compound, symmetry, method, result
OSb₂Se₂, Cmc2₁, HSE06, calculated minimum direct band gap 1.11 eV; calculated band gap including spin-orbit coupling 0.62 eV; calculated smallest direct gap including spin–orbit coupling (SOC) 0.87 eV
As₄F₁₃Rb, I4̄, r²SCAN, calculated minimum direct band gap 6.06 eV